Calculated properties

Compound & Case & Theory & Remark & Result \\
\hline
amorphous mixed oxide of indium, gallium and zinc in the atomic proportions 3:2:1 & O atom (neighbours Ga at 1.88 Å (which has 6 O), In at 2.19 Å (6 O), In at 2.20 Å (6 O)), undefected host, quenched structure no. 5, broadening width 1 eV, energies corrected to reproduce the experimental peak in ZnO & LAK with a full core hole on r2SCAN geometries & not checked against measurements; a learned potential made the glass & O K-edge σ_abs at peak 1 of 2 1.05 Mb; σ_peak (O K-edge, 2nd of 2 peaks) 0.91 Mb \\
amorphous indium gallium oxide with an atomic In:Ga ratio of 1:2 & O atom (of a hydroxyl; neighbours Ga at 1.96 Å (which has 5 O), In at 2.23 Å (6 O); H at 0.971 Å; 0.97 Å from the defect) at interstitial H (charge +1; as a hydroxyl; nearest metals Ga at 2.5 Å, Ga at 2.7 Å, Ga at 2.7 Å, In at 2.7 Å and Ga at 3.3 Å), spectral broadening 1 eV, measured ZnO peak used as the energy calibration standard & LAK with a full core hole on r2SCAN geometries & not checked against measurements; a learned potential made the glass & O K-edge σ_abs at peak 1 of 3 1.55 Mb; σ_peak (O K-edge, 2nd of 3 peaks) 0.81 Mb; O K-edge XANES peak cross-section (peak 3 of 3) 0.45 Mb \\
amorphous InGaZnO4 quenched at 270 K/ps & O atom (neighbours Zn at 2.01 Å (which has 4 O), Zn at 2.03 Å (4 O), Zn at 2.03 Å (4 O), In at 2.06 Å (5 O)), undefected host, quenched structure no. 5, broadening width 1 eV, energies corrected to reproduce the experimental peak in ZnO & LAK with a full core hole on r2SCAN geometries & not checked against measurements; a learned potential made the glass & O K-edge σ_abs at peak 1 of 4 0.86 Mb; σ_peak (O K-edge, 2nd of 4 peaks) 0.84 Mb; O K-edge XANES peak cross-section (peak 3 of 4) 0.80 Mb; O K-edge NEXAFS peak height (absolute cross section, 4th of 4 peaks) 0.39 Mb \\
amorphous mixed oxide of indium, gallium and zinc in the atomic proportions 2:1:3 & O atom (neighbours Ga at 1.89 Å (which has 5 O), Zn at 1.96 Å (4 O), Zn at 2.02 Å (4 O)), undefected host, quenched structure no. 1, broadening width 1 eV, energies corrected to reproduce the experimental peak in ZnO & LAK with a full core hole on r2SCAN geometries & not checked against measurements; a learned potential made the glass & O K-edge σ_abs at peak 1 of 3 1.22 Mb; σ_peak (O K-edge, 2nd of 3 peaks) 0.88 Mb; O K-edge XANES peak cross-section (peak 3 of 3) 0.40 Mb \\
amorphous gallium zinc oxide with an atomic Ga:Zn ratio of 2:1 & O atom (neighbours Ga at 1.82 Å (which has 4 O), Ga at 1.83 Å (4 O), Zn at 2.01 Å (5 O)), undefected host, quenched structure no. 7, broadening width 1 eV, energies corrected to reproduce the experimental peak in ZnO & r2SCAN with a full core hole & not checked against measurements; a learned potential made the glass & O K-edge σ_abs at peak 1 of 4 1.07 Mb; σ_peak (O K-edge, 2nd of 4 peaks) 0.82 Mb; O K-edge XANES peak cross-section (peak 3 of 4) 0.75 Mb; O K-edge NEXAFS peak height (absolute cross section, 4th of 4 peaks) 0.40 Mb \\
amorphous gallium zinc oxide with an atomic Ga:Zn ratio of 1:5 & O atom (neighbours Ga at 1.84 Å (which has 4 O), Zn at 1.94 Å (4 O), Zn at 2.08 Å (5 O), Zn at 2.32 Å (5 O)), undefected host, quenched structure no. 3, broadening width 1 eV, energies corrected to reproduce the experimental peak in ZnO & r2SCAN with half a core hole & not checked against measurements; a learned potential made the glass & O K-edge σ_abs at peak 1 of 2 1.00 Mb; σ_peak (O K-edge, 2nd of 2 peaks) 1.15 Mb \\
amorphous gallium zinc oxide with an atomic Ga:Zn ratio of 1:2 & O atom (of a hydroxyl; neighbours Ga at 1.90 Å (which has 4 O), Ga at 2.24 Å (5 O), Zn at 2.28 Å (4 O); H at 0.979 Å; 0.98 Å from the defect) at interstitial H (charge +1; as a hydroxyl; nearest metals Ga at 2.4 Å, Zn at 2.5 Å, Zn at 2.5 Å, Zn at 2.7 Å and Zn at 2.7 Å), spectral broadening 1 eV, measured ZnO peak used as the energy calibration standard & r2SCAN with a full core hole & not checked against measurements; a learned potential made the glass; includes a lasting rearrangement of the glass & σ_abs at the only O K-edge peak 1.62 Mb \\
amorphous Ga2O3 & mean spectrum of 64 random O atoms, defect-free, 1 eV broadening, energy scale calibrated to ZnO's measured peak & LAK with a full core hole on r2SCAN geometries & not checked against measurements; a learned potential made the glass & σ_abs at the only O K-edge peak 1.07 Mb \\